Simulation summary

Co₂GeAs (space group Pmn2₁, no. 31); r2SCAN; compression modulus 175 GPa